| Formula | System | Method | Remark | Si-29 contact hyperfine constant [MHz] | Axial component b of the ²⁹Si hyperfine tensor (A∥ = a + 2b) [MHz] |
|---|---|---|---|---|---|
| diamond cubic silicon | divacancy (V_Si–V_Si), charge +1, spin 1/2, about C2h symmetry, nucleus: Si with 4 Si at 2.35 to 2.37 Å, 3.8 Å from the atom with the most spin, mean of 2 alike | DD-PBE0 on HSE06 geometries | the ground state is unsure; not the lowest state that a search found; the isotropic part lacks core polarization | -18.3 | -2.69 |
| 4H-silicon carbide | N interstitial, 4H polytype, charge +2, spin 1/2, about Cs symmetry, nucleus: Si with 3 C at 1.83 to 1.86 Å and 1 N at 1.84 Å, 1.84 Å from the atom with the most spin, mean of 2 alike | HSE06 | the isotropic part lacks core polarization | 10.9 | -0.29 |
| beta-silicon nitride | Fe substitutional on Si, charge -1, spin 5/2, about Cs symmetry, nucleus: Si with 4 N at 1.68 to 1.75 Å, 3.05 Å from the atom with the most spin, mean of 2 alike | PBEsol on HSE06 geometries | the isotropic part lacks core polarization | -4.75 | -0.60 |